Calculated properties

Within BLYP+D3, the InGa₃P₂As₂(010) surface (Cm, monoclinic) (6.0 Å thick) (remark: doubtful: it includes the strain energy of another functional's geometry) is found to have a surface energy of 0.85 J/m2. Within r²SCAN, the (11-20) surface of Sr2Zn2GeSn (P-6m2) (4.5 Å film) is found to have a surface energy of 0.82 J/m2. Within MACE-MPA-0 (machine-learned potential), the (010) face of Ca₂Pd₂Bi intermetallic (C2/c, monoclinic) (8.5 Å thick) is found to have a surface energy of 0.65 J/m2. Within r²SCAN, the (11-20) face of Co₂AgAl intermetallic (P3m1, trigonal) (4.0 Å thick) is found to have a surface energy of 1.60 J/m2. The (100) face of barium strontium zirconium oxide BaSrZr₂O₆ (I-42m, tetragonal) (11.6 Å thick) was studied in TPSS (remark: doubtful: it includes the strain energy of another functional's geometry), where its surface energy equals 1.10 J/m2. The (100) face of MgRh₂Zn₂ intermetallic (P4/mbm, tetragonal) (10.3 Å thick) was studied in HSE06 (remark: doubtful: it includes the strain energy of another functional's geometry), where its surface energy equals 1.58 J/m2. The (100) face of Pd₃Bi intermetallic (Pmma, orthorhombic) (21.1 Å thick) was studied in MACE-MPA-0 (machine-learned potential), where its surface energy equals 0.90 J/m2. Within rev-vdW-DF2, the (010) face of hafnium nickel phosphide HfNiP (Pnma, orthorhombic) (3.7 Å thick) (remark: doubtful: it includes the strain energy of another functional's geometry) is found to have a surface energy of 2.26 J/m2. the InGeI₃(110) surface (Cmcm, orthorhombic) (4.1 Å thick) was studied in r²SCAN (remark: doubtful: the cell's symmetry or starting geometry may have kept it from a lower structure), where its surface energy equals 0.24 J/m2. Within PBEsol, the (11-20) surface of RbHgBiBr6 (P312) (11.0 Å film) (remark: doubtful: the cells may differ in a second way, such as a distortion that only some of them made, so their differences needn't come from the stated change) is found to have a surface energy of 0.11 J/m2. Within r²SCAN, the (010) face of thallium fluoride TlF (Pmmn, orthorhombic) (8.9 Å thick) is found to have a surface energy of 0.20 J/m2. the CsTiSeS₂(100) surface (P-1, triclinic) (21.5 Å thick) was studied in r²SCAN, where its surface energy equals 0.28 J/m2. The (11-20) face of CoPtNi₅ intermetallic (R3m, rhombohedral) (5.1 Å thick) was studied in PBEsol, where its surface energy equals 2.47 J/m2. the TiNb₃C₂P₂(11-20) surface (P3m1, trigonal) (8.1 Å thick) was studied in LDA (remark: doubtful: it includes the strain energy of another functional's geometry), where its surface energy equals 3.02 J/m2. the Ag₂BiSbSe₄(110) surface (Imma, orthorhombic) (5.7 Å thick) was studied in SG4 (remark: doubtful: it includes the strain energy of another functional's geometry), where its surface energy equals 0.21 J/m2. the K₂SCl₄Br₂(101) surface (I4/m, tetragonal) (22.7 Å thick) was studied in MS1 (remark: doubtful: it includes the strain energy of another functional's geometry), where its surface energy equals 0.07 J/m2.